- Sc4SbP3 [Pm-3m, No. 221]: PET-OMAD-S (machine-learned potential) formation energy -1.3 eV per atom
- Al5RuTa2 [P4/mmm, No. 123]: PBE (remark: doubtful: it includes the strain energy of another functional's geometry) formation energy -0.2 eV per atom
- HfTiN2 [P4/nmm], 2 + 2 superlattice: MACE-MPA-0 (machine-learned potential) formation energy -1.8 eV per atom
- Ni2Si (dinickel silicide) [I4/mmm, No. 139]: PBE (remark: doubtful: it includes the strain energy of another functional's geometry) formation energy -0.4 eV per atom [measured: Ni2Si (anti-PbCl2 type, low-temperature form, Pnma): formation enthalpy = -132 kJ/mol (298 K)]
- Co6MoTi [P-6m2, No. 187]: BLYP (remark: doubtful: it includes the strain energy of another functional's geometry) formation energy -0.1 eV per atom
- TaAs2 [I4/mmm]: PBE formation energy -0.2 eV per atom
- BeO (beryllium oxide) [Fm-3m, No. 225]: PBE+D3(BJ) formation energy -2.3 eV per atom [measured: BeO (P63mc): formation enthalpy = -611 kJ/mol, or -3.17 eV/atom (from combustion enthalpy of the element)]
- VAs [P63/mmc]: PBE formation energy -0.5 eV per atom
- Sc2Al5Rh [I4/mmm]: PET-OMAD-S (machine-learned potential) formation energy -0.6 eV per atom
- SiGe3O8 [Immm, No. 71]: PBE (remark: doubtful: it includes the strain energy of another functional's geometry) formation energy -1.8 eV per atom
- CdHgSe2 [P-4m2]: PBEsol formation energy -0.4 eV per atom
- AgCuSn3 [P3m1]: PBE (remark: doubtful: it includes the strain energy of another functional's geometry) formation energy 0.2 eV per atom